DFT results

formula, space group, functional, result
Cs2Sc2ZrS6, C2/m, r²SCAN+rVV10, effective electron mass in the b direction 0.54 m_0; conduction-band effective mass 7° off the bc-plane normal 0.75 m_0; conduction-band effective mass at 7° from the c axis 1.5 m_0
Y2ScInS6, R3, r2SCAN, electron eff. mass (ab plane) 0.93 m_0; me* along c 1.1 m_0
KNaCdSnS4, I-4, r²SCAN+rVV10, electron eff. mass (ab plane) 0.31 m_0; me* along c 0.35 m_0
Mg2CrV3O8, R-3, r²SCAN+U, electron eff. mass (ab plane) 10 m_0; me* along c 11 m_0
K2TaVO6, P4mm, r2SCAN, electron eff. mass (ab plane) 0.37 m_0; me* along c 36 m_0
NaBrF6, C2/m, r²SCAN+rVV10, electron effective mass me* at 19° to [101] 2.1 m_0; effective electron mass in the b direction 5.3 m_0; electron effective mass me* at 15° to [10−1] 23 m_0
ZrTaO4, I41md, r2SCAN, electron eff. mass (ab plane) 1.6 m_0; me* along c 2.0 m_0
Ba2B10O17, P-1, r2SCAN, electron effective mass me* at 22° to [110] 0.64 m_0; electron effective mass me* at 14° to [10−1] 0.74 m_0; electron effective mass me* at 19° to [1−11] 0.92 m_0
SrZnF5, C2/c, r2SCAN, conduction-band effective mass at 4° from the c axis 18 m_0; conduction-band effective mass 4° off the bc-plane normal 24 m_0; effective electron mass in the b direction 35 m_0
KGaNpO5, C2/c, r2SCAN, conduction-band effective mass at 3° from the c axis 1.4 m_0; effective electron mass in the b direction 6.6 m_0; conduction-band effective mass 3° off the bc-plane normal 9.4 m_0
CsLu(SeO4)2, P-3, r2SCAN, electron eff. mass (ab plane) 0.58 m_0; me* along c 0.73 m_0
NiAu2GeO4, P2/m, r²SCAN+U, me* at 4° from the ab-plane normal 0.35 m_0; effective electron mass in the b direction 0.58 m_0; electron mass 4° off the a-axis 0.81 m_0
Ba2V3O9, P21, r²SCAN+U, effective electron mass in the b direction 1.4 m_0
C6H14N4O8S2, Cc, r²SCAN+rVV10, conduction-band effective mass at 10° from the c axis 16 m_0; effective electron mass in the b direction 26 m_0; conduction-band effective mass 10° off the bc-plane normal 28 m_0
In2Ti2O7, C2/m, r2SCAN, electron mass 27° off the a-axis 0.83 m_0; me* at 27° from the ab-plane normal 1.6 m_0; effective electron mass in the b direction 5.5 m_0
Rb2SnBr2Cl2, I4/mmm, r²SCAN+rVV10, electron eff. mass (ab plane) 0.23 m_0; me* along c 5.0 m_0
Na2CuInF7, Pnma, r2SCAN, effective electron mass in the b direction 6.8 m_0; electron effective mass along [100] 48 m_0
Na2SrZnAs2, Pmc21, r2SCAN, electron effective mass along [100] 0.085 m_0; me* along c 0.10 m_0; effective electron mass in the b direction 0.11 m_0
Al2SiO5, Pm, r2SCAN, electron mass 2° off the a-axis 0.46 m_0; conduction-band effective mass normal to that direction 0.45 m_0
Rb3Ca2PaO6, C2/m, r2SCAN, me* along [101] 8.0 m_0; effective electron mass in the b direction 15 m_0; electron effective mass me* at 6° to [10−1] 30 m_0
Ba3PoO6, P21/c, r2SCAN, me* at 14° from the ab-plane normal 0.71 m_0; effective electron mass in the b direction 0.72 m_0; electron mass 14° off the a-axis 0.81 m_0
K3Pm2TmTe6, C2/m, r²SCAN+rVV10, electron effective mass along [100] 0.42 m_0; effective electron mass in the b direction 0.42 m_0; out-of-plane (⊥ ab) electron effective mass m* 0.73 m_0
HgCrNpO6, C2/c, r2SCAN, effective electron mass in the b direction 1.6 m_0; electron mass 29° off the a-axis 2.3 m_0; me* along [101] 12 m_0
Cs2Li2NpTe4, C2/m, r²SCAN+rVV10, effective electron mass in the b direction 3.3 m_0; conduction-band effective mass 6° off the bc-plane normal 5.9 m_0; conduction-band effective mass at 6° from the c axis 20 m_0
Sr4LaMn5O13, Pm, r²SCAN+U, effective electron mass in the b direction 0.50 m_0; electron effective mass me* at 19° to [10−1] 9.2 m_0
Na3Rh2NpS6, C2/m, r2SCAN, effective electron mass in the b direction 1.1 m_0; electron mass 8° off the a-axis 1.2 m_0; me* at 8° from the ab-plane normal 1.8 m_0
CdRhPuO6, P-31c, r2SCAN, electron eff. mass (ab plane) 5.0 m_0
AgIn(BF4)2, P-3, r2SCAN, electron eff. mass (ab plane) 0.93 m_0; me* along c 0.58 m_0
Li3Mg2NpS6, C2/m, r2SCAN, electron mass 2° off the a-axis 3.5 m_0; effective electron mass in the b direction 8.2 m_0; me* at 2° from the ab-plane normal 18 m_0
C9H9Cl3, P-1, r²SCAN+rVV10, effective electron mass along a direction 3° from [010] 1.6 m_0; me* at 18° from the ab-plane normal 2.5 m_0; conduction-band effective mass 4° off the bc-plane normal 7.7 m_0
BiGaCr2S6, P21/m, r2SCAN, effective electron mass in the b direction 1.5 m_0; electron effective mass along [100] 6.3 m_0; out-of-plane (⊥ ab) electron effective mass m* 25 m_0
Cu3Co9O16, C222, r²SCAN+U, me* along c 22 m_0; electron effective mass along [100] 47 m_0; effective electron mass in the b direction 47 m_0